Computed values

compound; symmetry; case; method; mean atomic volume [A^3/atom]
Sn5Ge4Si3; Cm; -; LDA; 26
V2W3C5; P-6m2; -; SevenNet-0 (machine-learned potential); 10
Cu2NiSc3; Cmmm; -; HSE06; 17
ZnHgBeS3; Imm2; biaxially strained by +0.75% in the (100) plane; r²SCAN+D4; 20